Computed values

Compound & Symmetry & Case & Theory & Ionization energy [eV] \\
\hline
Rb$_{2}$CdO$_{2}$ (0 0 1) surface & Pbcn & 9.4 Å thick film & HSEsol & 4.0 \\